With HSE06 hybrid DFT, we obtain for Li on Al's site next to Ti on Al's site in wurtzite AlN in P63mc (charge 0, spin 1/2, about Cs symmetry, nucleus: N with 3 Al at 1.82 to 1.84 Å and 1 Li at 1.94 Å, 3.33 Å from the atom with the most spin, mean of 2 alike) an isotropic part of the nitrogen-14 hyperfine tensor of 3.17 MHz, a ¹⁴N anisotropic hyperfine constant b (A∥ = a + 2b) of 1.95 MHz, a spin-up minus spin-down electron count in the atom's Voronoi cell of 0.036 electrons, a s-projected spin magnetization within the atom's PAW sphere of 0.002 electrons and a local p-channel spin population (PAW-sphere projection) of 0.026 electrons.
With HSE06 hybrid DFT, we obtain for Mo on Ga's site in wurtzite GaN in P63mc (charge +2, spin 1/2, about Cs symmetry, nucleus: N with 1 Mo at 1.93 Å and 3 Ga at 2.03 Å, 1.93 Å from the atom with the most spin) an isotropic part of the nitrogen-14 hyperfine tensor of -2.37 MHz, a ¹⁴N anisotropic hyperfine constant b (A∥ = a + 2b) of 2.74 MHz, a ¹⁴N NQCC of 0.71 MHz, a η of 0.05, a spin-up minus spin-down electron count in the atom's Voronoi cell of 0.043 electrons and a s-projected spin magnetization within the atom's PAW sphere of -0.001 electrons.
With DD-PBE0 on HSE06 geometries, we obtain for the nitrogen-vacancy pair (NB–VB) in h-BN (at the measured lattice, charge +1, spin 1, about C2v symmetry, nucleus: N with 1 N at 1.36 Å and 2 B at 1.44 to 1.45 Å, 1.36 Å from the atom with the most spin, mean of 2 alike) an isotropic part of the nitrogen-14 hyperfine tensor of -1.09 MHz, a ¹⁴N anisotropic hyperfine constant b (A∥ = a + 2b) of 2.61 MHz, a ¹⁴N NQCC of 3.41 MHz and a spin-up minus spin-down electron count in the atom's Voronoi cell of 0.092 electrons.
With HSE06 hybrid DFT, we obtain for the carbon-magnesium pair (CSi–MgSi) in beta-Si₃N₄ (charge -1, spin 1/2, about C1 symmetry, nucleus: N with 2 Si at 1.70 Å, with the most spin) an isotropic part of the nitrogen-14 hyperfine tensor of 28.3 MHz, a ¹⁴N anisotropic hyperfine constant b (A∥ = a + 2b) of 31.9 MHz, a ¹⁴N NQCC of 4.21 MHz, a η of 0.76, a spin-up minus spin-down electron count in the atom's Voronoi cell of 0.651 electrons and a s-projected spin magnetization within the atom's PAW sphere of 0.018 electrons.